First-principles data

## α-cristobalite SiO2(101) slab bearing 4.9 single silanols (≡Si-OH) per square nanometer of surface, band of the torsion of OH bonded to Si (mixed with the bend of OH bonded to Hf; one mode per cell) at the reacting site after the step Hf-O-H* + Ti(OMe)4 → Hf-O-Ti(OMe)3* + MeOH (earlier: HfCl4 binds at O-H and loses Cl as HCl, then H2O replaces the grafted group's Cl with OH, releasing HCl (three times)), 1.6 nm² per periodic cell
r²SCAN+rVV10 results
remark: such values missed their lab check in r2SCAN+rVV10; the product may have lower forms
harmonic wavenumber: 980 cm-1
harmonic wavenumber with D in place of H: 713 cm-1